* RuTa₂ (space group Fmmm): r²SCAN+D3(BJ)-ATM+SOC theoretical Eg 0.00 eV
* GaIr₅NiFe₅ (space group P1): hybrid DFT (HSE06) (remark: not the ground state) theoretical Eg 0.00 eV
* FeCo3Ni8 (space group P-31m): hybrid DFT (HSE06) (remark: doubtful: the cell isn't fully relaxed) theoretical Eg 0.00 eV
* NbTi(110) slab (space group P4/mmm), 7.2 Å thick film: WC theoretical Eg 0.00 eV